Task: estimate the HSE06 result for Zr6FeCl15 [Im-3m].
Answer: largest magnitude of the magnetisation integrated over one Fe-centred atomic sphere 0.75 μ_B and largest magnitude of the magnetisation integrated over one Zr-centred atomic sphere 0.13 μ_B

Q: What does HSE06 give for Ti2CoAg2S6 [C2/m]?
A: The largest magnitude of the magnetisation integrated over one Ti-centred atomic sphere is 0.41 μ_B.

Q: What does HSE06 give for eight-layer shifted hexagonal perovskite Nb6CoBa8O24?
A: The largest magnitude of the magnetisation integrated over one Co-centred atomic sphere is 2.66 μ_B.

Q: What does HSE06 give for BaVS2O8 [R-3]?
A: The largest magnitude of the magnetisation integrated over one V-centred atomic sphere is 2.33 μ_B.